DFT results

DFT-HSE06 gives Cd2ZnPSCl (space group Cc) a computed band-gap energy of 2.08 eV. DFT-r2SCAN gives RbGa3O5 (space group R-3c) a bulk modulus B of 158 GPa. DFT-r2SCAN gives the (101) surface of Na2Li2Sr2CaSi2N6 (space group P1) (remark: may be polar) a surface energy σ of 0.95 J/m2. DD-r²SCANH gives NaNd$_{3}$SiS$_{7}$ (space group P6$_{3}$) (remark: 4f levels left out) an E$_{g}$^dir − E$_{g}$ (DD-r2SCANH) of 0.16 eV.